Computed values

Formula	Case	Theory	net spin magnetic moment per cell [μ_B]	Maximum local spin moment [μ_B]
ordered Zr0.5Ti0.5I2	Ta-on-Zr substitution (TaZr) in a sheet, 1/6 substitution	PBEsol	1	0.257